{"formula": "B at 6.9 atoms per nm² sandwiched by CsCl-type NiAl(110) on either side", "case": "lower layer first, close-packed rows parallel", "xc": "r²SCAN", "remark": "an idealized interface; a lower structure may exist", "electrons lost per unit area by the B (Bader analysis, negative if gained) [e/nm²]": -4.6}